Computed values

Within r2SCAN with HSE06 band edges, the La<sub>Ba</sub> defect in clinobarylite (BaBe<sub>2</sub>O<sub>7</sub>Si<sub>2</sub>) (under the most favorable growth conditions for the defect) (remark: further charges may be stable) is found to have a formation energy (E<sub>F</sub> = E<sub>g</sub>/2) of 0.08 eV.
Within r2SCAN with HSE06 band edges, the Mn<sub>Zn</sub> defect in NaP<sub>2</sub>RbZn<sub>2</sub> (P-3m1) (under the most favorable growth conditions for the defect) is found to have a formation energy (E<sub>F</sub> = E<sub>g</sub>/2) of 0.96 eV.
Within r2SCAN with HSE06 band edges, the Zn<sub>i</sub> defect in spinel O<sub>4</sub>Sc<sub>2</sub>Zn (under the most favorable growth conditions for the defect) (remark: further charges may be stable) is found to have a formation energy (E<sub>F</sub> = E<sub>g</sub>/2) of 0.44 eV.
Nb on Hf's site in Hf3GeO8 (P-43m) (in the growth that favours it most) was studied in r2SCAN with HSE06 band edges, where its formation energy (E<sub>F</sub> = E<sub>g</sub>/2) equals 0.05 eV.
Within r2SCAN with HSE06 band edges, the Ba<sub>Zr</sub> defect in Ba<sub>3</sub>O<sub>7</sub>Zr<sub>2</sub> (I4/mmm) (under the most favorable growth conditions for the defect) (remark: further charges may be stable) is found to have a formation energy (E<sub>F</sub> = E<sub>g</sub>/2) of 2.75 eV.
C on Zr's site in ZrO2 (Pca21) (in the growth that favours it most) was studied in r2SCAN with HSE06 band edges (remark: further charges may be stable), where its formation energy (E<sub>F</sub> = E<sub>g</sub>/2) equals 1.98 eV.
Within r2SCAN with HSE06 band edges, the Mg<sub>Ga</sub> defect in BBaF<sub>2</sub>GaO<sub>3</sub> (P6<sub>3</sub>/m) (under the most favorable growth conditions for the defect) (remark: further charges may be stable) is found to have a formation energy (E<sub>F</sub> = E<sub>g</sub>/2) of 0.26 eV.
Cr on Sr's site in Ba2SrO3 (Immm) (in the growth that favours it most) was studied in r2SCAN with HSE06 band edges, where its formation energy (E<sub>F</sub> = E<sub>g</sub>/2) equals 0.33 eV.
The F<sub>O</sub> defect in schafarzikite-type MgO<sub>4</sub>Sb<sub>2</sub> (8h site at (0.13, 0.4, 0), under the most favorable growth conditions for the defect) was studied in r2SCAN with HSE06 band edges, where its formation energy (E<sub>F</sub> = E<sub>g</sub>/2) equals 0.23 eV.
Within r2SCAN with HSE06 band edges, the Nb<sub>Zr</sub> defect in As<sub>6</sub>O<sub>24</sub>SrZr<sub>4</sub> (R-3) (6c site at fractional coordinates (0, 0, 0.36), growth optimized for forming this defect) is found to have a formation energy (E<sub>F</sub> = E<sub>g</sub>/2) of 0.29 eV.
Within r2SCAN+rVV10 with HSE06 band edges, the Mn<sub>Ga</sub> defect in Al<sub>4</sub>GaSb<sub>5</sub> (Imm2) (under the most favorable growth conditions for the defect) (remark: further charges may be stable) is found to have a formation energy (E<sub>F</sub> = E<sub>g</sub>/2) of 0.54 eV.
Within r2SCAN with HSE06 band edges, interstitial Ni in rhombohedral BaTiO3 (R3m) (in the growth that favours it most) (remark: further charges may be stable) is found to have a formation energy (E<sub>F</sub> = E<sub>g</sub>/2) of 1.76 eV.
The Sc<sub>Mg</sub> defect in pyrope (Al<sub>2</sub>Mg<sub>3</sub>O<sub>12</sub>Si<sub>3</sub>) (under the most favorable growth conditions for the defect) was studied in r2SCAN with HSE06 band edges, where its formation energy (E<sub>F</sub> = E<sub>g</sub>/2) equals -0.91 eV.
Within r2SCAN with HSE06 band edges, the Mn<sub>Sc</sub> defect in discandium trisulfide (Sc<sub>2</sub>S<sub>3</sub>) (C2/m) (2a (0, 0, 0), allowed μ<sub>i</sub> giving the lowest defect ΔH<sub>f</sub>) is found to have a formation energy (E<sub>F</sub> = E<sub>g</sub>/2) of 0.27 eV.
The Cl<sub>O</sub> defect in rhombohedral lanthanum oxide fluoride (R-3m) (under the most favorable growth conditions for the defect) was studied in r2SCAN with HSE06 band edges, where its formation energy (E<sub>F</sub> = E<sub>g</sub>/2) equals 0.28 eV.
The Zr<sub>i</sub> defect in orthorhombic perovskite strontium zirconium trioxide (Pnma) (under the most favorable growth conditions for the defect) was studied in r2SCAN with HSE06 band edges (remark: further charges may be stable), where its formation energy (E<sub>F</sub> = E<sub>g</sub>/2) equals -0.72 eV.
The Mo<sub>As</sub> defect in cadmium orthoarsenate (Cd<sub>3</sub>(AsO<sub>4</sub>)<sub>2</sub>) (P2<sub>1</sub>/c) (4e site at (0.39, 0.09, 0.19), most favorable growth conditions for the defect) was studied in r2SCAN with HSE06 band edges (remark: further charges may be stable), where its formation energy (E<sub>F</sub> = E<sub>g</sub>/2) equals -0.71 eV.
Interstitial Ta in Bi3TaO7 (P-1) (in the growth that favours it most) was studied in r2SCAN with HSE06 band edges (remark: further charges may be stable), where its formation energy (E<sub>F</sub> = E<sub>g</sub>/2) equals 3.31 eV.
Within r2SCAN+rVV10 with HSE06 band edges, the Te<sub>i</sub> defect in Se<sub>8</sub>Sn<sub>3</sub>Te (R-3m) (under the most favorable growth conditions for the defect) (remark: further charges may be stable) is found to have a formation energy (E<sub>F</sub> = E<sub>g</sub>/2) of 0.79 eV.
Within r2SCAN with HSE06 band edges, the F<sub>O</sub> defect in B8 baria (under the most favorable growth conditions for the defect) (remark: further charges may be stable) is found to have a formation energy (E<sub>F</sub> = E<sub>g</sub>/2) of -1.18 eV.
Within r2SCAN with HSE06 band edges, the La<sub>Ba</sub> defect in Ba<sub>2</sub>O<sub>6</sub>TiZr (Fm-3m) (under the most favorable growth conditions for the defect) (remark: further charges may be stable) is found to have a formation energy (E<sub>F</sub> = E<sub>g</sub>/2) of -1.06 eV.
The Nb<sub>Sc</sub> defect in Nb<sub>3</sub>O<sub>24</sub>Sc<sub>11</sub> (P1) (1a (0.18, 0.36, 0.88), allowed μ<sub>i</sub> giving the lowest defect ΔH<sub>f</sub>) was studied in r2SCAN with HSE06 band edges (remark: further charges may be stable), where its formation energy (E<sub>F</sub> = E<sub>g</sub>/2) equals -2.33 eV.
Within r2SCAN with HSE06 band edges, the Al<sub>Ti</sub> defect in Al<sub>4</sub>O<sub>8</sub>Ti (C2/m) (under the most favorable growth conditions for the defect) (remark: further charges may be stable) is found to have a formation energy (E<sub>F</sub> = E<sub>g</sub>/2) of 0.74 eV.
Within r2SCAN with HSE06 band edges, the Al<sub>Ge</sub> defect in GeO<sub>6</sub>SrTe (P312) (under the most favorable growth conditions for the defect) (remark: further charges may be stable) is found to have a formation energy (E<sub>F</sub> = E<sub>g</sub>/2) of 0.55 eV.
The Mn<sub>Ge</sub> defect in Ag<sub>2</sub>CdGeSe<sub>2</sub>Te<sub>2</sub> (C2) (under the most favorable growth conditions for the defect) was studied in r2SCAN+rVV10 with HSE06 band edges (remark: further charges may be stable), where its formation energy (E<sub>F</sub> = E<sub>g</sub>/2) equals 1.20 eV.
Within r2SCAN with HSE06 band edges, the Al<sub>i</sub> defect in chalcopyrite AlAs<sub>2</sub>Ga (under the most favorable growth conditions for the defect) (remark: further charges may be stable) is found to have a formation energy (E<sub>F</sub> = E<sub>g</sub>/2) of 2.63 eV.
Within r2SCAN with HSE06 band edges, Si on V's site in brannerite-type CdV2O6 (C2/m) (in the growth that favours it most) is found to have a formation energy (E<sub>F</sub> = E<sub>g</sub>/2) of 2.13 eV.
The S<sub>O</sub> defect in O<sub>8</sub>P<sub>2</sub>W (C2/m) (most favourable growth environment for this defect, position 4i, (x, y, z) = (0.01, 0, 0.76)) was studied in r2SCAN+rVV10 with HSE06 band edges, where its formation energy (E<sub>F</sub> = E<sub>g</sub>/2) equals 0.65 eV.
Within r2SCAN+rVV10 with HSE06 band edges, the Pm<sub>V</sub> defect in O<sub>9</sub>Se<sub>2</sub>V<sub>2</sub> (P2<sub>1</sub>/c) (4e site at (0.39, 0.13, 0.63), most favorable growth conditions for the defect) (remark: further charges may be stable) is found to have a formation energy (E<sub>F</sub> = E<sub>g</sub>/2) of 3.43 eV.
The N<sub>O</sub> defect in beta-dimagnesium diphosphate (2c site at fractional coordinates (0, 0, 0.5), growth optimized for forming this defect) was studied in r2SCAN with HSE06 band edges (remark: further charges may be stable), where its formation energy (E<sub>F</sub> = E<sub>g</sub>/2) equals 0.97 eV.
Within r2SCAN with HSE06 band edges, the La<sub>Ba</sub> defect in Ba<sub>2</sub>Bi<sub>2</sub>O<sub>7</sub> (Imma) (4a site at x = 0, y = 0, z = 0, in equilibrium with the competing phases the host would decompose into) (remark: further charges may be stable; Its formation energy is below zero at every Fermi level, so either the crystal takes up this defect in bulk, or a competing phase that would limit it isn't listed) is found to have a formation energy (E<sub>F</sub> = E<sub>g</sub>/2) of -1.19 eV.
The Cd<sub>Na</sub> defect in AsCd<sub>2</sub>Na<sub>3</sub>O<sub>6</sub> (C2/m) (2a (0, 0, 0), allowed μ<sub>i</sub> giving the lowest defect ΔH<sub>f</sub>) was studied in r2SCAN with HSE06 band edges (remark: further charges may be stable), where its formation energy (E<sub>F</sub> = E<sub>g</sub>/2) equals -0.69 eV.